crystal & symmetry & case & method & remark & maximum zone-center phonon frequency (no LO-TO splitting) [1/cm] \\
\hline
Tl$_{2}$NiCl$_{5}$ & I4mm & - & MACE-MPA-0 (machine-learned potential) & without LO-TO splitting & 314 \\
GaCoF$_{6}$ & R$\bar{3}$ & - & PET-OMat-S (machine-learned potential) & without LO-TO splitting & 626 \\
tetrataenite (NiFe) & - & uniaxial strain ε = +2.25% along [110] & MEAM (force field) & without LO-TO splitting & 262 \\
C$_{10}$H$_{10}$Br$_{2}$N$_{2}$ & P$\bar{1}$ & pressure: 4 GPa & r²SCAN+D3(BJ) & doubtful: the cell isn't fully relaxed; without LO-TO splitting & 3269 \\
C$_{4}$H$_{12}$Br$_{4}$FeN & F$\bar{4}$3m & - & SevenNet-l3i5+D3(BJ) (machine-learned potential) & without LO-TO splitting & 3101 \\
Mn$_{2}$FeCo$_{4}$Ni$_{5}$ & Pmm2 & - & MACE-MPA-0 (machine-learned potential) & without LO-TO splitting & 257 \\
CGeSi3 & Imm2 & - & PET-OMat-S (machine-learned potential) & without LO-TO splitting & 741 \\
Zr8C4N & P-4m2 & - & SevenNet-l3i5 (machine-learned potential) & without LO-TO splitting & 547 \\
uranium iron boride UFe3B2 & P6/mmm & under biaxial strain of +1.5% in the (0001) plane & r2SCAN & without LO-TO splitting & 676 \\
Al$_{4}$BP$_{5}$ & I$\bar{4}$m2 & - & GFN1-xTB (tight binding) & without LO-TO splitting & 579 \\
ScAu$_{6}$Zn & P4/mmm & - & SevenNet-l3i5 (machine-learned potential) & without LO-TO splitting & 182 \\
Ti$_{2}$TaRu & Ama2 & - & SevenNet-0 (machine-learned potential) & without LO-TO splitting & 171 \\
CsRhS$_{2}$ & R$\bar{3}$m & - & PBEsol & without LO-TO splitting & 318 \\
Hf2RePt & P4/mmm & - & optB88-vdW & without LO-TO splitting & 190 \\
Hf$_{6}$N$_{6}$TeS$_{2}$ & P$\bar{3}$1m & - & r2SCAN & without LO-TO splitting & 684 \\
Fe$_{2}$Ni$_{7}$ & P$\bar{3}$1m & - & EAM (force field) & without LO-TO splitting & 275 \\
Zn$_{2}$Cd$_{2}$S$_{3}$Se & P4/mmm & - & MACE-MPA-0 (machine-learned potential) & without LO-TO splitting & 265 \\
C$_{20}$H$_{20}$S$_{2}$ & P$\bar{1}$ & pressure: 2 GPa & PET-MAD-S 1.6+D3(BJ) (machine-learned potential) & without LO-TO splitting & 3220 \\
Nb$_{4}$Ga$_{2}$GeC & P$\bar{3}$m1 & - & SevenNet-l3i5 (machine-learned potential) & doubtful: it relaxed to a cell whose proportions differ from the given one's by over 8%; without LO-TO splitting & 532 \\
Zr$_{3}$Ni$_{2}$Si$_{3}$Ge & Cm & - & PET-OMat-S (machine-learned potential) & without LO-TO splitting & 439 \\
RbKPb2Bi2 & P3m1 & - & PET-MAD-S 1.6 (machine-learned potential) & without LO-TO splitting & 120 \\
Sc$_{2}$AuIn & P4/mmm & - & PBEsol & without LO-TO splitting & 227 \\
Ba$_{3}$SnO$_{5}$ & P$\bar{4}$3m & - & PBEsol & without LO-TO splitting & 650 \\
Y$_{4}$Hf$_{3}$ & I4/mmm & - & PBEsol & without LO-TO splitting & 123 \\
Li$_{2}$Ga$_{2}$SiS$_{6}$ & Cc & - & r²SCAN+D3(BJ)-ATM & without LO-TO splitting & 595 \\
Gd$_{4}$PtHg$_{2}$Ga & Pmmm & uniaxial strain ε = -0.75% along [010] & PBEsol & without LO-TO splitting & 148 \\
LaSc$_{2}$ZnN & P4/mmm & - & HISS & without LO-TO splitting & 425 \\
ScRuIn$_{5}$ & P4/mmm & - & PET-OMat-S (machine-learned potential) & without LO-TO splitting & 203 \\
Sc3Co2Zn & P4/mmm & - & PBEsol & not the ground state; doubtful; without LO-TO splitting & 288 \\
Pb5HgO6 & C2/m & - & MACE-MPA-0 (machine-learned potential) & without LO-TO splitting & 358 \\
Pd3Al & I4/mmm & - & EAM (force field) & doubtful: it relaxed to a cell whose proportions differ from the given one's by over 8%; without LO-TO splitting & 278 \\
USn & R$\bar{3}$m & uniaxial strain ε = +2.4% along [0001] & PBEsol & without LO-TO splitting & 137 \\